First-principles data

Crystal & Space group & Method & Remark & Energy of formation [eV per atom] & experiment \\
\hline
In3AlP4 & R-3m & PBEsol & - & -0.10 & - \\
rock-salt USb & - & r²SCAN & - & -0.69 & formation enthalpy -138.5 kJ/mol (298.15 K, direct reaction calorimetry) \\
PdHf$_{4}$ & I4/mmm & MACE-MPA-0 (machine-learned potential) & - & -0.29 & - \\
Sc$_{2}$Se$_{3}$ & Fddd & MACE-MPA-0 (machine-learned potential) & - & -1.72 & - \\
Zn$_{3}$Cd$_{2}$MgO$_{6}$ & P31m & AM05 & doubtful: it includes the strain energy of another functional's geometry & -1.57 & - \\
HfTa3C2 & P-3m1 & PBEsol & - & -0.65 & - \\
La$_{4}$Ba$_{3}$O$_{9}$ & R3 & HSE06 & - & -3.19 & - \\
InSc$_{2}$Y$_{3}$N$_{6}$ & C2/m & HSE06 & doubtful: it includes the strain energy of another functional's geometry & -1.51 & - \\
GaSr$_{2}$Te$_{4}$ & P2$_{1}$/m & PET-OMAD-S (machine-learned potential) & - & -1.05 & - \\
YBa$_{2}$O$_{3}$F & P4/nmm & PBEsol & - & -3.26 & - \\
Mg3Hf2 & R-3m & LDA & doubtful: it includes the strain energy of another functional's geometry & 0.06 & - \\
ordered BaCaZn$_{0.25}$Cd$_{0.75}$ & Cm & r²SCAN & - & -0.19 & - \\